First-principles data

PET-MAD (a learned potential) gives the Ru (11-22) GB + 2 C (interstitial, sites 2 and 3) a segregation energy per defect of -0.83 eV, a boundary energy of -0.59 J/m² and an excess volume of 0.380 Å.

r2SCAN (VASP, on a learned potential's structure, cutoff ev: 450, mesh ang: 32, semicore: True) predicts that a Σ11(332) grain boundary in Mo with S for its roomy atom and S for its tight atom has a segregation energy per defect of -1.79 eV.

r2SCAN (our DFT code, on a learned potential's structure, mesh ang: 32) gives a Σ3(111) grain boundary in W with H in hole 1 a segregation energy per defect of -1.12 eV and a boundary energy of 1.62 J/m².

r2SCAN (our DFT code, on a learned potential's structure, mesh ang: 32) gives a Σ27(552) grain boundary in W, second form, with F for its roomy atom a segregation energy per defect of -1.27 eV.

PET-MAD (a learned potential) predicts that Cu Σ11(332) GB + O (interstitial, site 1) has a segregation energy per defect of -0.93 eV, a boundary energy of 0.27 J/m² and an excess volume of 0.321 Å.

r2SCAN (our DFT code, on a learned potential's structure, mesh ang: 32) predicts that a Σ5(210) grain boundary in Mo with O at interstitial site 1, S at interstitial site 2 and a vacancy at the loose site (2-fold supercell) has a segregation energy per defect of -2.05 eV.

r2SCAN predicts that a Σ = 11 (113) boundary in copper whose 2-fold supercell contains a monovacancy at the most spacious atomic site and a substitutional sulfur impurity at the most compressed one has a segregation energy per defect of -0.399 eV, a boundary energy of 0.642 J/m², an excess volume of 1.19 Å and a specific resistance of 0.879 fΩ m².

r2SCAN (our DFT code, on a learned potential's structure, mesh ang: 24) gives a Σ5(310) tungsten grain boundary with carbon occupying interstitial position 1 a segregation energy per defect of -2.72 eV and a boundary energy of -0.35 J/m².

r2SCAN (our DFT code, on a learned potential's structure, mesh ang: 24) predicts that a Σ13(134) boundary in iridium with carbon occupying interstice 3 and with fluorine and oxygen replacing the host atoms at the loose and tight sites respectively has a segregation energy per defect of -1.33 eV and a boundary energy of 0.2 J/m².

r2SCAN predicts that a (11-23) ruthenium grain boundary (form 2) containing an interstitial sulfur impurity at position 1 has a segregation energy per defect of -2.96 eV, an excess volume of 0.594 Å and a specific resistance of 0.757 fΩ m².

r2SCAN (our DFT code, on a learned potential's structure, mesh ang: 45) gives the Σ13(510) GB of Mo (one V_Mo each at the loosely and tightly packed sites) a segregation energy per defect of -3.06 eV and a boundary energy of 2.009 J/m².

r2SCAN (our DFT code, on a learned potential's structure, mesh ang: 24, spin orbit: True) predicts that a Σ13(134) grain boundary in Ir with C in hole 3 and F for its roomy atom and N for its tight atom has a segregation energy per defect of -0.71 eV and a boundary energy of 0.93 J/m².

HSE06 (our DFT code, on a learned potential's structure, coarse mesh) predicts that a Σ3(112) boundary in tungsten (3-fold cell) with F segregated to interstitial site 1, Si to interstitial site 3 and S to the tight substitutional site has a segregation energy per defect of -0.48 eV.

r2SCAN (VASP, cutoff ev: 450, mesh ang: 32) predicts that a Σ5(310) cobalt grain boundary with boron occupying interstitial position 1 has a segregation energy per defect of -2.23 eV and a boundary energy of -0.42 J/m².

LDA (Quantum ESPRESSO, on a learned potential's structure, mesh ang: 32) predicts that a Mo Σ3(112) grain boundary with O at interstitial site 2 (3-fold supercell) has a segregation energy per defect of -1.50 eV and a boundary energy of -0.0400 J/m².

r2SCAN (VASP, on a learned potential's structure, cutoff ev: 450, mesh ang: 32, semicore: True) predicts that a (10-13) grain boundary in Ru, second form, with its tight atom taken out has a segregation energy per defect of -1.38 eV and a boundary energy of 2.158 J/m².

PET-MAD (a learned potential, grain ang: 16, relaxed ang: 11) gives a (11-22) grain boundary in ruthenium with oxygen occupying interstitial position 2 a segregation energy per defect of -0.21 eV and an excess volume of 0.431 Å.

r2SCAN (our DFT code, on a learned potential's structure, mesh ang: 32) predicts that a Σ19(116) grain boundary in W with substitutional Cl at the loose site has a segregation energy per defect of -3.09 eV.

r2SCAN predicts that a Σ5(210) grain boundary in Cu with C in hole 3, in a 2-fold cell has a segregation energy per defect of -0.89 eV, a boundary energy of 0.51 J/m², an excess volume of 0.437 Å and a specific resistance of 0.403 fΩ m².

r2SCAN (our DFT code, on a learned potential's structure, coarse mesh) predicts that a Σ13(510) grain boundary in Mo with C in hole 1 and C for its tight atom has a segregation energy per defect of -1.46 eV and a boundary energy of 0.11 J/m².

r2SCAN predicts that a Σ9(221) grain boundary in Ir with substitutional Cl at both the loose and tight sites has a segregation energy per defect of -3.13 eV and an excess volume of 2.11 Å.

r2SCAN (VASP, on a learned potential's structure, cutoff ev: 450, mesh ang: 32, semicore: True) predicts that a Σ3(112) W grain boundary co-doped with H at interstitial position 3 and P on the small-volume W site has a segregation energy per defect of -0.46 eV.

r2SCAN (VASP, on a learned potential's structure, cutoff ev: 450, mesh ang: 32, semicore: True) gives the Mo Σ3(111) grain boundary with N substituted at the loose site a segregation energy per defect of -2.21 eV and a boundary energy of 0.0300 J/m².

r2SCAN gives a Σ27(115) grain boundary in Ir with P in hole 1 and H in hole 3 a segregation energy per defect of -1.93 eV, a boundary energy of 0.0600 J/m², an excess volume of 0.711 Å and a specific resistance of 0.591 fΩ m².

r2SCAN predicts that Ir Σ11(113) GB + O (interstitial, site 1) has a segregation energy per defect of -1.54 eV, a boundary energy of -1.41 J/m², an excess volume of 0.895 Å and a specific resistance of 0.822 fΩ m².

r2SCAN (our DFT code, on a learned potential's structure, grain ang: 15, mesh ang: 32, relaxed ang: 10) predicts that a Σ5(310) iridium grain boundary with silicon occupying interstitial position 1 has a segregation energy per defect of -1.29 eV.

r2SCAN (our DFT code, on a learned potential's structure, mesh ang: 24) gives a Σ3(112) W grain boundary co-doped with H at interstitial position 3 and Si on the small-volume W site a segregation energy per defect of -0.0600 eV.

r2SCAN gives a Σ11(332) grain boundary in Rh, second form, with C in hole 1 and S for its roomy atom and C for its tight atom a segregation energy per defect of -0.45 eV, a boundary energy of 0.8 J/m² and an excess volume of 0.819 Å.

PET-OMATPES (a learned potential) gives a Σ9(114) grain boundary in Co (structure 2) with C at interstitial sites 1 and 3 a segregation energy per defect of -0.62 eV, a boundary energy of 0.44 J/m² and an excess volume of 0.359 Å.

r2SCAN (our DFT code, on a learned potential's structure, mesh ang: 32) gives a (10-11) grain boundary in Ru with C in hole 3 and S for its tight atom a segregation energy per defect of -0.7 eV.

r2SCAN (VASP, on a learned potential's structure, cutoff ev: 450, mesh ang: 32, semicore: True) predicts that a Σ13(134) boundary in rhodium decorated with sulfur at interstitial void 3 has a segregation energy per defect of -2.62 eV.

r2SCAN predicts that the H-substituted Ir Σ27(115) grain boundary (structure II, tight site) has a segregation energy per defect of -0.61 eV, a boundary energy of 1.29 J/m², an excess volume of 0.494 Å and a specific resistance of 0.628 fΩ m².